Calculated properties

compound, symmetry, case, method, remark, result
orthorhombic HfWO₄, "Pmmm, #47", -, WC, -, V/N 11.8 Å³/atom
hexagonal CuO, "P6₃mc, #186", -, LAK, -, D(E) averaged from about 0.4 eV below to about 0.4 eV above EF 0.972 states/eV per atom
trigonal ordered SnS₀.₂₅Se₁.₇₅, "P3m1, #156", "As(Se) (site 5 of 7), 1 in 21", optB88-vdW, doubtful, net magnetic moment of the simulation cell (spin only) 0.002 μ_B; maximum local spin moment 0.001 μ_B
(100) rutile WO₂ surface, "P4₂/mnm, #136", 12.5 Å film, DFT-PBEsol, -, D(E) averaged from about 0.2 eV below to about 0.2 eV above EF 0.289 states/eV per atom
tetragonal ordered Mg₀.₈Zn₀.₂O, "I4/m, #87", -, PW91, -, calculated maximum gap around the Fermi energy 3.421 eV; calculated highest occupied to lowest unoccupied eigenvalue gap 3.421 eV
orthorhombic HfZrO₃Te, "Pmm2, #25", "ultrathin sheet, 2 layers", DFT-r2SCAN, doubtful, CBM depth below vacuum 4.27 eV
trigonal WTi₃Se₅Te₂S, "P3m1, #156", -, DFT-PBE, -, D(E) averaged from about 0.4 eV below to about 0.4 eV above EF 0.466 states/eV per atom
(110) tetragonal RuFe₂Ni surface, "P4/mmm, #123", 4.2 Å film, AM05, doubtful: it includes the strain energy of another functional's geometry, surface energy 2.58 J m⁻²
BNbO4, I41/amd, "(110) surface, 8.9 Å film", DFT-PBEsol, -, valence band maximum below the vacuum level 7.74 eV
(110) monoclinic ordered Hf₀.₅Ti₀.₅Si surface, "P2₁/m, #11", 9.0 Å film, DFT-PBE, -, surface energy 2.07 J m⁻²
(101̄0) hexagonal Mg₄PBr₅ surface, "P6̄2m, #189", 13.6 Å film, CHGNet 0.3.0 (machine-learned potential), -, surface energy 0.07 J m⁻²
rhombohedral ordered Cd₀.₅Hg₀.₅Te, "R3m, #160", "Sb(Te) (next to 3 Cd and 1 Hg), 1 in 14", rev-vdW-DF2, doubtful, net magnetic moment of the simulation cell (spin only) 0.002 μ_B; maximum local spin moment 0.000 μ_B
Se, P3121, "neutral H interstitial, 27-atom cell, from the pure elements", PET-MAD-S 1.6+D3(BJ) (machine-learned potential), doubtful: it relaxed to a cell whose proportions differ from the given one's by over 8%, E_form 0.89 eV
ordered HfSe₁.₂₅S₀.₇₅, -, ultrathin sheet, DFT-PBEsol, -, formation energy -1.42 eV atom⁻¹
(001) tetragonal Pd₄S surface, "P4̄2₁c, #114", 8.3 Å film, DFT-PBEsol, -, work function φ 4.82 eV
monoclinic VCrP₂Se₈, "C2, #5", "ultrathin sheet, 2 layers", r2SCAN+rVV10, -, CBM depth below vacuum 5.24 eV
In2GaP3, I-4m2, "(100) surface, 8.1 Å film", DFT-PBE, -, CBM depth below vacuum 3.90 eV
FeAsS, P21/c, "(001) surface, 5.3 Å film", DFT-PBEsol, doubtful, valence band maximum below the vacuum level 4.92 eV
(001) rock salt NaH surface, -, 7.2 Å film, DFT-PBE, -, valence band maximum below the vacuum level 4.17 eV
Pt2CuAl6, P-3m1, -, DFT-PBEsol, -, D(E) averaged from about 0.4 eV below to about 0.4 eV above EF 0.334 states/eV per atom
W3Ni, Pm-3m, -, DFT-PBE, doubtful: it includes the strain energy of another functional's geometry, formation energy 0.20 eV atom⁻¹
(100) orthorhombic SrCu₂O₃ surface, "Pmmn, #59", 8.0 Å film, DFT-PBE, -, work function φ 4.23 eV
(101̄0) trigonal AgCu₂ surface, "P3̄m1, #164", 4.7 Å film, DFT (LDA), -, work function φ 4.93 eV
cubic MgCdGa₄O₈, "F4̄3m, #216", "Sn(Ga), 25% Sn", DFT-PBE, -, length of lattice vector a 8.836 Å; ⟨d⟩ from the doped site to its 6 NNs 2.158 Å; relative change in mean atomic volume 7.829 %
orthorhombic Li₃La₃Si₄, "Amm2, #38", -, MACE-MPA-0 (machine-learned potential), -, V/N 23.8 Å³/atom
tetragonal Mg₃Cu₂As₂Te, "P4/mmm, #123", "neutral V(Cu), 32-atom cell", DFT-PBEsol, -, mean radial shift ⟨Δr⟩ of the defect's first neighbours (negative if inward) -0.037 Å; max. displacement of host atoms 0.333 Å
B27 TiSi, -, "Al(Si), 1 in 16", DFT-PBE, -, length of lattice vector a 6.547 Å; lattice constant b 3.656 Å; c-axis lattice parameter 5.024 Å; ⟨d⟩ from the doped site to its 9 NNs 2.629 Å; relative change in mean atomic volume 0.816 %
Rb, Im-3m, "K substituting for Rb, 1 in 32", DFT-PBE, -, substitutional energy 0.02 eV
BiSbSeTe2, R3m, "sheet, 3 layers", PBE+D3(BJ), doubtful, valence band maximum below the vacuum level 4.94 eV
monoclinic LiBiCl₄, "C2/m, #12", "ultrathin sheet, 2 layers", PBE+D3(BJ), -, cleaving energy 0.19 J m⁻²
In2TeS, Pmn21, "(100) surface, 8.4 Å film", DFT-PBE, -, calculated bandgap energy 0.93 eV
(101̄1) rhombohedral GeSb₂Te₄ surface, "R3̄m, #166", 11.0 Å film, WC, doubtful, D(E) averaged from about 0.2 eV below to about 0.2 eV above EF 0.208 states/eV per atom